According to HSE06 on r²SCAN geometries, an O vacancy (charge +1; the missing O was bonded to 1 In, 1 Ga and 1 Zn; nearest metals In at 1.8 Å, Ga at 2.2 Å, Zn at 2.2 Å, Zn at 2.8 Å and Ga at 3.0 Å) in a-InGaZnO₄ cooled at a rate of 3 × 10¹² K/s (remark: not checked against measurements; a learned potential made the glass; it may ionize in a larger cell; this form is never the stable one in HSE06) has an overall ESR hyperfine broadening from In, Ga and H nuclei (standard deviation σ) of 352.8 mT, an overall ESR hyperfine broadening from In, Ga and H nuclei (standard deviation σ, single dominant nucleus excluded) of 18.8 mT and an effective fraction of the ~170-atom cell over which the spin is delocalised (participation ratio) of 0.051.